* Sc7C2Bi3 (Cmmm): r²SCAN bulk resistivity times mean free path along the axis where the product is largest 147 ×10⁻¹⁶ Ω m²